| compound | symmetry | case | method | remark | result |
|---|---|---|---|---|---|
| rock-salt TaC | Fm-3m | +0.75% uniaxial strain along [111] | GGA-PBE | doubtful: it includes the strain energy of another functional's geometry | energy relative to the unstrained cell -0.692 meV/atom |
| matlockite PbFCl | - | -3% biaxial (100) strain at constant perpendicular cell length | PET-OMAD-S (machine-learned potential) | - | energy relative to the unstrained cell 14.51 meV/atom; mean in-plane stress, positive in tension -4.230 GPa |
| Au1 Cu1 Li4 Sb2 | R3m | +3% biaxial (0001) strain at constant perpendicular cell length | PET-OMat-S (machine-learned potential) | - | energy relative to the unstrained cell 11.84 meV/atom; mean in-plane stress, positive in tension 3.424 GPa |
| In4 S3 Se3 | P2/m | +3% biaxial (001) strain at constant perpendicular cell length | r2SCAN+D3(BJ) | - | energy relative to the unstrained cell 19.00 meV/atom; mean in-plane stress, positive in tension 3.921 GPa |
| Ga1 In1 P2 | P3m1 | +1.6% strain applied along the [0001] axis | GFN1-xTB (tight binding) | - | energy relative to the unstrained cell 2.428 meV/atom; uniaxial stress, positive in tension 2.007 GPa |
| Ni1 Pt1 Si2 | Pmn2_1 | +1.6% biaxial (100) strain at constant perpendicular cell length | SevenNet-l3i5 (machine-learned potential) | - | energy relative to the unstrained cell 7.138 meV/atom; mean in-plane stress, positive in tension 5.038 GPa |
| Mg6 O7 Zn1 | C2/m | +1% biaxial (100) strain at constant perpendicular cell length | SevenNet-l3i5 (machine-learned potential) | - | energy relative to the unstrained cell 2.141 meV/atom; mean in-plane stress, positive in tension 3.489 GPa |
| CdSn3S4 | R-3m | -1.5% uniaxial strain along [0001] | GGA-PBE | - | energy relative to the unstrained cell 0.980 meV/atom; uniaxial stress, positive in tension -0.818 GPa |
| Al1 Ga1 In1 Sb3 | P3m1 | +0.5% (0001) biaxial strain | PET-OMat-S (machine-learned potential) | - | energy relative to the unstrained cell 0.451 meV/atom; mean in-plane stress, positive in tension 0.448 GPa |
| Mo1 S2 Te2 W1 | P-6m2 | +1.5% biaxial (0001) strain at constant perpendicular cell length | PBE+D3(BJ) | - | energy relative to the unstrained cell 6.225 meV/atom; mean in-plane stress, positive in tension 3.276 GPa |
| Al2 N3 Sc1 | P6_3mc | [1-100], [11-20] shear strain component = +1.12% | GGA-PBE | - | energy relative to the unstrained cell 0.427 meV/atom; shear stress 1.024 GPa |
| Mo1 N2 W1 | P-3m1 | [1-100], [0001] shear strain component = +0.75% | PET-OMat-S (machine-learned potential) | - | energy relative to the unstrained cell 0.603 meV/atom; shear stress 2.245 GPa |